Computed values

crystal	space group	case	method	remark	result
trigonal C₄SiTa₂W	P3m1, #156	(0001) plane strained biaxially by +2.25%	DFT-LDA	-	density of electronic states g(E) within roughly 0.2 eV on either side of the Fermi level 0.518 states/eV per atom
monoclinic gallium yttrium nitride Ga₂Y₃N₅	C2/m, #12	-	GGA-PBEsol	-	electron band mass 0.39 m₀
orthorhombic lanthanum cobalt silicide LaCoSi₂	Cmcm, #63	keeping the LaCoGe₂ lattice	MS-PBEl	-	density of electronic states g(E) within roughly 0.2 eV on either side of the Fermi level 0.567 states/eV per atom
tetragonal Ti-Ru-Pt compound Ti₃Ru₂Pt	P4/mmm, #123	-	r2SCAN meta-GGA	-	E_form -0.83 eV atom⁻¹
Sr2AlTaO6	P4/mmm	started as P4/mmm (form 2)	GGA-PBEsol	-	E − E(P4/mmm, form 1) 8.47 meV per atom
tetragonal cesium copper oxide CsCuO	I4/mmm, #139	-	r2SCAN meta-GGA	-	shear modulus (VRH average) 9.60 GPa; Hill Young's modulus E_H 25.79 GPa; C11 44.27 GPa; C12 19.98 GPa; C13 16.82 GPa
monoclinic Hf₂Se₄Te₂Zr	Cm, #8	at 6 GPa	rev-vdW-DF2	-	average volume per atom 23.4 Å³ per atom
monoclinic Hg₄PbS₂Se₄Zn	Cm, #8	-	r2SCAN meta-GGA	-	E_form -0.35 eV atom⁻¹
tetragonal Cd-Mo-Ir compound CdMoIr₂	P4/mmm, #123	-	HSE06 hybrid DFT	-	min. optical phonon freq. at Γ (imag. as negative) 103.1 1/cm
trigonal Na₂SSe₃Ta₂	P3m1, #156	-	GGA-PBEsol	-	average volume per atom 19.2 Å³ per atom
Nb5W4Co	P4/mmm	-	N12	not the ground state; doubtful	average volume per atom 16.1 Å³ per atom
tetragonal Cu-Pb compound Cu₃Pb	I4/mmm, #139	-	PET-OMat-S (machine-learned potential)	-	average volume per atom 15.7 Å³ per atom
tetragonal Co-Al compound Co₂Al₃	I4/mmm, #139	-	GGA-PBEsol	-	C13 125.1 GPa; C33 201.7 GPa; C44 130.7 GPa; maximum atom-resolved spin moment 0.547 μB; magnetocrystalline anisotropy energy (MAE, easy axis positive) 0.009 meV per atom; volumetric magnetocrystalline anisotropy K_mc (positive for easy axis, negative for easy plane) 0.115 MJ/m³
triclinic C₄H₈N₁₀O₈	P-1, #2	(001) plane strained biaxially by -1.5%	rVV10	-	E(ε) − E(0) 0.627 meV per atom; average in-plane normal stress (+ tensile, − compressive) -0.636 GPa
rhombohedral Sc-Rh-Au-Ga compound Sc₄RhAu₂Ga	R-3m, #166	at 4.5 GPa	vdW-DF3-opt1	-	calculated band-gap energy 0.00 eV
orthorhombic chromium palladium arsenide CrPd₃As₂	Ibam, #72	-	r2SCAN meta-GGA	-	net magnetization 0.38 μB per atom